ωB97M-V/C-PCM//B3LYP-D4 predicts that the splitting of Ge(OH)3-OSi(OH)3 (model cluster for the oxide of SiGe) at its Ge–O bond by HF together with H3O⁺ in aqueous medium (extra explicit H2O: 3, etchant: 1 mol/L, preassociated, mechanism: associative) (remark: this method missed its lab check) has a Gibbs energy of the reactant complex relative to the separated reactants (25 °C) of 29.3 kJ/mol, a Gibbs energy of the first transition state relative to the separated reactants (Ge-F forms and H transfer, 25 °C) of 31.8 kJ/mol, a Gibbs energy of the first intermediate relative to the separated reactants (adduct, 25 °C) of 21.2 kJ/mol, a Gibbs energy of the second transition state relative to the separated reactants (H transfer, 25 °C) of 27.2 kJ/mol, a Gibbs energy of the second intermediate relative to the separated reactants (adduct, 25 °C) of 19.4 kJ/mol and a Gibbs energy of the third transition state relative to the separated reactants (Ge-O breaks, 25 °C) of 21.0 kJ/mol.
r²SCAN-D4/SMD//B3LYP-D4 predicts that the rupture of the Si–N linkage upon H2F3⁻ attack on Si(NH2)3–N(SiH3)2 (a molecular model of silicon nitride) in aqueous media (3 additional explicit H₂O, etchant at 1 mol L⁻¹, associative reaction path) (remark: this method missed its lab check) has a Gibbs energy of the reactant complex relative to the separated reactants (25 °C) of -11.3 kJ/mol, a Gibbs energy of the first transition state relative to the separated reactants (Si-F forms, 25 °C) of 16.9 kJ/mol, a Gibbs energy of the first intermediate relative to the separated reactants (adduct, 25 °C) of -35.3 kJ/mol, a Gibbs energy of the second intermediate relative to the separated reactants (adduct, 25 °C) of -1.2 kJ/mol, a Gibbs energy of the third transition state relative to the separated reactants (Si-N breaks, 25 °C) of 5.1 kJ/mol and a Gibbs energy of the product complex relative to the separated reactants (25 °C) of -87.1 kJ/mol.
ωB97M-V/SMD//B3LYP-D4 predicts that the reaction of the OH⁻ anion with GaCl2(H2O)–PH2 (model compound for GaP) that cleaves the Ga–P linkage in water (3 additional explicit water molecules, 1 M etchant, hydrolysis) (remark: this method missed its lab check; includes the metal's uptake of water; the metal may hold too few waters) has a Gibbs energy of the reactant complex relative to the separated reactants (25 °C) of -64.4 kJ/mol, a Gibbs energy of the transition state relative to the separated reactants (Ga-O forms, Ga-P breaks and H transfer, 25 °C) of 43.3 kJ/mol and a Gibbs energy of the product complex relative to the separated reactants (25 °C) of -70.4 kJ/mol.
ωB97M-V/C-PCM//B3LYP-D4 predicts that Si(OSiH3)(SiH3)2-H + OH⁻ (Si-H cleavage in water, Si native oxide cluster model) (3 additional explicit H₂O, etchant at 1 mol L⁻¹, associative reaction path) (remark: this method missed its lab check) has a Gibbs energy of the reactant complex relative to the separated reactants (25 °C) of 43.1 kJ/mol, a Gibbs energy of the intermediate relative to the separated reactants (adduct, 25 °C) of 3.4 kJ/mol, a Gibbs energy of the second transition state relative to the separated reactants (Si-H breaks and 2 H transfers, 25 °C) of 29.1 kJ/mol and a Gibbs energy of the product complex relative to the separated reactants (25 °C) of -93.1 kJ/mol.
r²SCAN-D4/SMD//B3LYP-D4 gives the oxidative attack of aqueous H2O2, together with HCl, on the Si–Ge bond of the SiGe model cluster SiH2(GeH3)-GeH3 (one-step oxidation by 1 molar preassociated etchant with 3 added explicit waters) (remark: this method missed its lab check) a Gibbs energy of the reactant complex relative to the separated reactants (25 °C) of 33.6 kJ/mol, a Gibbs energy of the transition state relative to the separated reactants (Si-O forms, Ge-O forms, Si-Ge breaks, O-O breaks and H transfer, 25 °C) of 86.1 kJ/mol and a Gibbs energy of the product complex relative to the separated reactants (25 °C) of -389.1 kJ/mol.
PBE0-D3(BJ)/SMD//B3LYP-D4 gives Si–H bond scission by HF(aq) in the Si(SiH3)F2–H cluster model of Si (3 additional explicit H₂O, etchant at 1 mol L⁻¹, associative reaction path) (remark: this method missed its lab check) a Gibbs energy of the reactant complex relative to the separated reactants (25 °C) of 25.4 kJ/mol, a Gibbs energy of the first transition state relative to the separated reactants (Si-F forms and H transfer, 25 °C) of 25.0 kJ/mol, a Gibbs energy of the intermediate relative to the separated reactants (adduct, 25 °C) of 15.1 kJ/mol, a Gibbs energy of the second transition state relative to the separated reactants (Si-H breaks and H transfer, 25 °C) of 45.9 kJ/mol and a Gibbs energy of the product complex relative to the separated reactants (25 °C) of -64.0 kJ/mol.
ωB97M-V/SMD//B3LYP-D4 gives the aqueous cleavage of the Si-O bond of Si(CH3)2-O in the ring Si(CH3)2O(SiH2O)2 (a cluster model of a low-k organosilicate) by F⁻ (3 further explicit waters, etchant at 1 mol/L, associative path) (remark: this method missed its lab check) a Gibbs energy of the reactant complex relative to the separated reactants (25 °C) of 37.7 kJ/mol, a Gibbs energy of the first transition state relative to the separated reactants (Si-F forms, 25 °C) of 60.7 kJ/mol, a Gibbs energy of the intermediate relative to the separated reactants (adduct, 25 °C) of 54.4 kJ/mol, a Gibbs energy of the second transition state relative to the separated reactants (Si-O breaks, 25 °C) of 64.2 kJ/mol and a Gibbs energy of the product complex relative to the separated reactants (25 °C) of 34.0 kJ/mol.
r²SCAN-D4/SMD//B3LYP-D4 predicts that the reaction of the H2F3⁻ anion with Si(OSiH3)2(OH)–OSiH3 (model compound for SiO2) that cleaves the Si–O linkage in water (3 additional explicit H₂O, etchant at 1 mol L⁻¹, associative reaction path) (remark: this method missed its lab check) has a Gibbs energy of the reactant complex relative to the separated reactants (25 °C) of 15.1 kJ/mol, a Gibbs energy of the first transition state relative to the separated reactants (Si-F forms and 2 H transfers, 25 °C) of 39.9 kJ/mol, a Gibbs energy of the first intermediate relative to the separated reactants (adduct, 25 °C) of 25.8 kJ/mol, a Gibbs energy of the second transition state relative to the separated reactants (H transfer, 25 °C) of 27.7 kJ/mol, a Gibbs energy of the second intermediate relative to the separated reactants (adduct, 25 °C) of 28.3 kJ/mol and a Gibbs energy of the third transition state relative to the separated reactants (Si-O breaks, 25 °C) of 36.1 kJ/mol.
ωB97M-V/SMD//B3LYP-D4 gives the aqueous cleavage of the Si-H bond of Si(SiH3)(CH3)(OH)-H (a cluster model of silicon with carbon) by OH⁻ (3 additional explicit H₂O, etchant at 1 mol L⁻¹, associative reaction path) (remark: this method missed its lab check) a Gibbs energy of the reactant complex relative to the separated reactants (25 °C) of -6.7 kJ/mol, a Gibbs energy of the first transition state relative to the separated reactants (Si-O forms, 25 °C) of 44.3 kJ/mol, a Gibbs energy of the intermediate relative to the separated reactants (adduct, 25 °C) of 26.9 kJ/mol, a Gibbs energy of the second transition state relative to the separated reactants (Si-H breaks and 2 H transfers, 25 °C) of 46.9 kJ/mol and a Gibbs energy of the product complex relative to the separated reactants (25 °C) of -83.9 kJ/mol.
PBE0-D3(BJ)/SMD//B3LYP-D4 predicts that HF-mediated Si–O bond scission in the SiO2 model cluster Si(OSiH3)(OH)F-OSiH3 in water (3 additional explicit H₂O, etchant at 1 mol L⁻¹, associative reaction path) (remark: this method missed its lab check) has a Gibbs energy of the reactant complex relative to the separated reactants (25 °C) of 18.2 kJ/mol, a Gibbs energy of the first transition state relative to the separated reactants (Si-F forms and 2 H transfers, 25 °C) of 48.2 kJ/mol, a Gibbs energy of the first intermediate relative to the separated reactants (adduct, 25 °C) of 27.5 kJ/mol, a Gibbs energy of the second transition state relative to the separated reactants (H transfer, 25 °C) of 37.3 kJ/mol, a Gibbs energy of the second intermediate relative to the separated reactants (adduct, 25 °C) of 39.5 kJ/mol and a Gibbs energy of the third transition state relative to the separated reactants (Si-O breaks, 25 °C) of 48.7 kJ/mol.
LC-ωPBE-D3(BJ)/SMD//B3LYP-D4 predicts that the aqueous cleavage of the In-O bond of In(OH)F(H2O)-OIn(OH)2(H2O) (a cluster model of In2O3) by HCl (3 further explicit waters, etchant at 1 mol/L, its parts already together, a path on which the metal first binds the new group) (remark: this method missed its lab check; includes the metal's uptake of water; the metal may hold too few waters; forms with a further bridge, which can be much lower, were left out) has a Gibbs energy of the reactant complex relative to the separated reactants (25 °C) of -91.6 kJ/mol, a Gibbs energy of the first transition state relative to the separated reactants (In-Cl forms, 25 °C) of -48.4 kJ/mol, a Gibbs energy of the intermediate relative to the separated reactants (with the bond whole and a new group other than water on the metal, 25 °C) of -110.6 kJ/mol, a Gibbs energy of the second transition state relative to the separated reactants (In-O breaks, 25 °C) of -69.6 kJ/mol and a Gibbs energy of the product complex relative to the separated reactants (25 °C) of -74.4 kJ/mol.
LC-ωPBE-D3(BJ)/SMD//B3LYP-D4 gives Si–Cl bond cleavage in SiCl2(OH)-Cl by OH⁻ in aqueous solution (3 additional explicit H₂O, etchant at 1 mol L⁻¹, associative reaction path) (remark: this method missed its lab check) a Gibbs energy of the reactant complex relative to the separated reactants (25 °C) of -46.4 kJ/mol, a Gibbs energy of the first transition state relative to the separated reactants (Si-O forms, 25 °C) of 19.5 kJ/mol, a Gibbs energy of the intermediate relative to the separated reactants (adduct, 25 °C) of 17.5 kJ/mol, a Gibbs energy of the second transition state relative to the separated reactants (Si-Cl breaks and 3 H transfers, 25 °C) of 28.2 kJ/mol and a Gibbs energy of the product complex relative to the separated reactants (25 °C) of -125.0 kJ/mol.
r²SCAN-D4/SMD//B3LYP-D4 gives the aqueous cleavage of the Si-H bond of Si(OH)F2-H by OH⁻ (3 further explicit waters, etchant at 1 mol/L, associative path) (remark: this method missed its lab check) a Gibbs energy of the reactant complex relative to the separated reactants (25 °C) of -38.9 kJ/mol, a Gibbs energy of the first transition state relative to the separated reactants (Si-O forms and 2 H transfers, 25 °C) of 10.3 kJ/mol, a Gibbs energy of the first intermediate relative to the separated reactants (adduct, 25 °C) of -52.2 kJ/mol, a Gibbs energy of the second transition state relative to the separated reactants (Si-H breaks, 25 °C) of 6.3 kJ/mol, a Gibbs energy of the second intermediate relative to the separated reactants (with the bond broken and a new group on the center, 25 °C) of -11.8 kJ/mol and a Gibbs energy of the third transition state relative to the separated reactants (2 H transfers, 25 °C) of -12.5 kJ/mol.
PBE0-D3(BJ)/SMD//B3LYP-D4 predicts that the aqueous cleavage of the Si-B bond of Si(OH)3-BH3⁻ (a cluster model of boron-doped silicon) by HF (3 additional explicit water molecules, 1 M etchant, direct pathway without adduct formation) (remark: this method missed its lab check) has a Gibbs energy of the reactant complex relative to the separated reactants (25 °C) of 8.6 kJ/mol, a Gibbs energy of the first transition state relative to the separated reactants (H transfer, 25 °C) of 68.6 kJ/mol, a Gibbs energy of the intermediate relative to the separated reactants (with the bond whole, 25 °C) of 11.1 kJ/mol, a Gibbs energy of the second transition state relative to the separated reactants (Si-F forms and Si-B breaks, 25 °C) of 46.8 kJ/mol and a Gibbs energy of the product complex relative to the separated reactants (25 °C) of -98.3 kJ/mol.
ωB97M-V/SMD//B3LYP-D4 predicts that F⁻-induced rupture of the Si–Si bond in the model silicon cluster SiH(SiH3)2-SiH3 in water with NH4⁺ present (extra explicit H2O: 3, etchant: 1 mol/L, preassociated, mechanism: associative) (remark: this method missed its lab check) has a Gibbs energy of the reactant complex relative to the separated reactants (25 °C) of 23.4 kJ/mol, a Gibbs energy of the first transition state relative to the separated reactants (Si-F forms, 25 °C) of 69.7 kJ/mol, a Gibbs energy of the first intermediate relative to the separated reactants (adduct, 25 °C) of 59.9 kJ/mol, a Gibbs energy of the second transition state relative to the separated reactants (Si-O forms and Si-Si breaks, 25 °C) of 118.7 kJ/mol, a Gibbs energy of the second intermediate relative to the separated reactants (with the bond broken and a new group on the center, 25 °C) of 112.6 kJ/mol and a Gibbs energy of the third transition state relative to the separated reactants (H transfer, 25 °C) of 113.4 kJ/mol.
ωB97M-V/SMD//B3LYP-D4 gives acid-assisted (H3O⁺) Si–N bond breaking by H2O at Si(OH)2-NH in the Si3N4 model ring Si(OH)2NH(SiH2NH)3 in aqueous medium (3 additional explicit H₂O, etchant at 1 mol L⁻¹, associative reaction path) (remark: this method missed its lab check) a Gibbs energy of the reactant complex relative to the separated reactants (25 °C) of 19.6 kJ/mol, a Gibbs energy of the first transition state relative to the separated reactants (Si-O forms, 25 °C) of 41.1 kJ/mol, a Gibbs energy of the first intermediate relative to the separated reactants (adduct, 25 °C) of 39.7 kJ/mol, a Gibbs energy of the second intermediate relative to the separated reactants (adduct, 25 °C) of 40.4 kJ/mol and a Gibbs energy of the product complex relative to the separated reactants (25 °C) of -29.5 kJ/mol.
ωB97M-V/SMD//B3LYP-D4 predicts that the neutral aqueous hydrolysis of Si(OH)F2-F at the Si–F bond (associative reaction in pure water with 3 more waters included explicitly) (remark: this method missed its lab check) has a Gibbs energy of the reactant complex relative to the separated reactants (25 °C) of 10.2 kJ/mol, a Gibbs energy of the first transition state relative to the separated reactants (Si-O forms, 25 °C) of 22.1 kJ/mol, a Gibbs energy of the first intermediate relative to the separated reactants (adduct, 25 °C) of 6.5 kJ/mol, a Gibbs energy of the second intermediate relative to the separated reactants (adduct, 25 °C) of 9.0 kJ/mol, a Gibbs energy of the third transition state relative to the separated reactants (Si-F breaks, 25 °C) of 32.3 kJ/mol and a Gibbs energy of the product complex relative to the separated reactants (25 °C) of 13.9 kJ/mol.
ωB97M-V/C-PCM//B3LYP-D4 gives the aqueous cleavage of the Mo-O bond of MoO2(OH)-OMoO2OH (a cluster model of MoO3) by HBr (3 further explicit waters, etchant at 1 mol/L, its parts already together, a path on which the metal first binds the new group) (remark: this method missed its lab check; includes the metal's uptake of water; the metal may hold too few waters; forms with a further bridge, which can be much lower, were left out) a Gibbs energy of the reactant complex relative to the separated reactants (25 °C) of 11.9 kJ/mol, a Gibbs energy of the first transition state relative to the separated reactants (Mo-Br forms, 25 °C) of 23.4 kJ/mol, a Gibbs energy of the intermediate relative to the separated reactants (with the bond whole and a new group other than water on the metal, 25 °C) of 13.6 kJ/mol and a Gibbs energy of the product complex relative to the separated reactants (25 °C) of 26.3 kJ/mol.
PBE0-D3(BJ)/SMD//B3LYP-D4 gives the reaction of the HF2⁻ anion with InF2(H2O)–OIn(OH)2(H2O) (model compound for In2O3) that cleaves the In–O linkage in water (3 additional explicit waters, etchant concentration 1 mol/L, via initial coordination of the entering group to the metal) (remark: this method missed its lab check; includes the metal's uptake of water; the metal may hold too few waters; forms with a further bridge, which can be much lower, were left out) a Gibbs energy of the reactant complex relative to the separated reactants (25 °C) of -49.3 kJ/mol, a Gibbs energy of the first transition state relative to the separated reactants (In-F forms, 25 °C) of -32.7 kJ/mol, a Gibbs energy of the first intermediate relative to the separated reactants (with the bond whole and a new group other than water on the metal, 25 °C) of -77.2 kJ/mol, a Gibbs energy of the second transition state relative to the separated reactants (In-F forms, 25 °C) of -40.7 kJ/mol, a Gibbs energy of the second intermediate relative to the separated reactants (with the bond whole and a new group other than water on the metal, 25 °C) of -81.1 kJ/mol and a Gibbs energy of the third transition state relative to the separated reactants (In-O breaks, 25 °C) of -36.2 kJ/mol.
LC-ωPBE-D3(BJ)/SMD//B3LYP-D4 predicts that SiH(SiH3)2-SiH3 + HO2⁻ (aqueous Si–Si cleavage, O–O bond retained, Si cluster model) (3 additional explicit H₂O, etchant at 1 mol L⁻¹, associative reaction path) (remark: this method missed its lab check) has a Gibbs energy of the reactant complex relative to the separated reactants (25 °C) of 28.4 kJ/mol, a Gibbs energy of the first transition state relative to the separated reactants (Si-O forms, 25 °C) of 41.6 kJ/mol, a Gibbs energy of the intermediate relative to the separated reactants (adduct, 25 °C) of 34.1 kJ/mol, a Gibbs energy of the second transition state relative to the separated reactants (Si-Si breaks and H transfer, 25 °C) of 101.5 kJ/mol and a Gibbs energy of the product complex relative to the separated reactants (25 °C) of -22.5 kJ/mol.
ωB97M-V/SMD//B3LYP-D4 gives the aqueous cleavage of the Ge-O bond of Ge(OH)3-OSiH3 (a cluster model of SiGe's oxide) by NH2OH (by its O) (3 additional explicit H₂O, etchant at 1 mol L⁻¹, associative reaction path) (remark: this method missed its lab check) a Gibbs energy of the reactant complex relative to the separated reactants (25 °C) of 23.6 kJ/mol, a Gibbs energy of the first transition state relative to the separated reactants (Ge-O forms, 25 °C) of 40.0 kJ/mol, a Gibbs energy of the intermediate relative to the separated reactants (adduct, 25 °C) of 10.7 kJ/mol, a Gibbs energy of the second transition state relative to the separated reactants (Ge-O breaks and H transfer, 25 °C) of 60.1 kJ/mol and a Gibbs energy of the product complex relative to the separated reactants (25 °C) of 24.6 kJ/mol.
PBE0-D3(BJ)/SMD//B3LYP-D4 predicts that the aqueous cleavage of the Si-N bond of Si(NHSiH3)(NH2)2-NHSiH3 (a cluster model of silicon nitride) by H3PO4 (3 further explicit waters, etchant at 1 mol/L, associative path) (remark: this method missed its lab check) has a Gibbs energy of the reactant complex relative to the separated reactants (25 °C) of -16.9 kJ/mol, a Gibbs energy of the first transition state relative to the separated reactants (Si-O forms, 25 °C) of 5.2 kJ/mol, a Gibbs energy of the first intermediate relative to the separated reactants (adduct, 25 °C) of -34.6 kJ/mol, a Gibbs energy of the second transition state relative to the separated reactants (2 H transfers, 25 °C) of -17.1 kJ/mol, a Gibbs energy of the second intermediate relative to the separated reactants (adduct, 25 °C) of -40.3 kJ/mol and a Gibbs energy of the third transition state relative to the separated reactants (Si-N breaks, 25 °C) of -25.1 kJ/mol.
ωB97M-V/C-PCM//B3LYP-D4 predicts that the aqueous hydrolysis of the Si-N bond of Si(OH)3-NHSiH3 (Si3N4 cluster model) assisted by F⁻ (3 additional explicit water molecules, 1 M etchant, direct pathway without adduct formation) (remark: this method missed its lab check) has a Gibbs energy of the reactant complex relative to the separated reactants (25 °C) of 4.9 kJ/mol, a Gibbs energy of the transition state relative to the separated reactants (Si-O forms, Si-N breaks and H transfer, 25 °C) of 76.5 kJ/mol and a Gibbs energy of the product complex relative to the separated reactants (25 °C) of -19.5 kJ/mol.
r²SCAN-D4/SMD//B3LYP-D4 predicts that Sc(OH)2(H2O)–OSc(OH)2(H2O) + H3O⁺(aq) (Sc–O acid hydrolysis, Sc2O3 cluster model) (3 additional explicit water molecules, 1 M etchant, hydrolysis) (remark: this method missed its lab check; includes the metal's uptake of water; the metal may hold too few waters; forms with a further bridge, which can be much lower, were left out) has a Gibbs energy of the reactant complex relative to the separated reactants (25 °C) of -111.3 kJ/mol, a Gibbs energy of the transition state relative to the separated reactants (Sc-O breaks, 25 °C) of -57.7 kJ/mol and a Gibbs energy of the product complex relative to the separated reactants (25 °C) of -65.1 kJ/mol.